Computed values

At the rev-vdW-DF2 level, Hf$_{4}$SSe$_{6}$Te (P3m1) shows a volume per atom of 25.5 Å3/atom. At the PBEsol level, Cd$_{2}$SSe (R$\bar{3}$m) shows a volume per atom of 20.9 Å3/atom. According to PBEsol, SnZrBa$_{2}$O$_{6}$ (Fm$\bar{3}$m) has a volume per atom of 14.3 Å3/atom. At the PBE level, CoRu$_{2}$Ta (P4/mmm) shows a bulk modulus B of 267 GPa. At the PBE+U level, MnIrSr$_{4}$O$_{8}$ (P4/mmm) shows an a-axis lattice constant of 3.915 Å and a unit-cell edge length c of 12.71 Å. At the PBE level, chalcopyrite MgSiN$_{2}$ (+1.6% uniaxial deformation along [001], cell otherwise fixed) shows an E$_{strained}$ − E$_{unstrained}$ of 1.631 meV per atom and a longitudinal stress in uniaxial tension (+) or compression (−) of 3.142 GPa. Experiment gives unstrained Si2N2O (sinoite, Cmc21) a refractive index of 1.74 (at 589 nm, least principal value). At the PBE level, Si$_{2}$N$_{2}$O (Cmc2$_{1}$) (uniaxial [001] strain of -0.5%) shows a lowest zone-centre optic mode frequency (negative when imaginary) of 177.9 cm^-1, an average high-frequency dielectric constant of 3.363 and a zero-frequency electronic refractive index (directional average) of 1.834. At the Stillinger-Weber (force field) level, ZnCdSe$_{2}$ (P3m1) shows a volume per atom of 25.1 Å3/atom.